SCAN+rVV10 predicts that trigonal Au₂Ga₂Sn in P3̄m1, #164 has a formation energy from the elements of -0.2 eV atom⁻¹.
vdW-DF2 predicts that rhombohedral SeTi₃ in R3̄c, #167 has a formation energy from the elements of -0.1 eV atom⁻¹.
DFT (r2SCAN) predicts that tetragonal AlCuPt₂ in P4/mmm, #123 has a formation energy from the elements of -0.7 eV atom⁻¹.
vdW-DF-cx predicts that tetragonal Al₄Cu₄MoV₃ in I4mm, #107 (remark: doubtful: it includes the strain energy of another functional's geometry) has a formation energy from the elements of -0.2 eV atom⁻¹.
DFT-PBEsol gives hexagonal Ir₂Mg₃RhSn₃ in P6̄2m, #189 a formation energy from the elements of -0.4 eV atom⁻¹.
hybrid DFT (HSE06) predicts that hexagonal Al₃CuGe₂Zr₃ in P6̄2m, #189 (remark: doubtful: it includes the strain energy of another functional's geometry) has a formation energy from the elements of -0.7 eV atom⁻¹.
PET-MAD-S 1.6 (machine-learned potential) predicts that K3Lu3Se2S4 in C2/m has a formation energy from the elements of -2.1 eV atom⁻¹.
PET-OMat-S (machine-learned potential) predicts that CuPt-ordered AlAs₂Ga has a formation energy from the elements of -0.4 eV atom⁻¹.
DFT-PBEsol gives monoclinic Al₂Ca₃GaO₁₄Si₂Ta in C2, #5 a formation energy from the elements of -3.0 eV atom⁻¹.
DFT (r2SCAN) predicts that tetragonal InNbZr in I4mm, #107 has a formation energy from the elements of -0.1 eV atom⁻¹.
DFT (r2SCAN) predicts that tetragonal AgCuGeHgS₄ in I4̄, #82 has a formation energy from the elements of -0.4 eV atom⁻¹.
hybrid DFT (HSE06) gives tetragonal Ag₂PdY₃ in P4/mmm, #123 (remark: doubtful: it includes the strain energy of another functional's geometry) a formation energy from the elements of -0.6 eV atom⁻¹.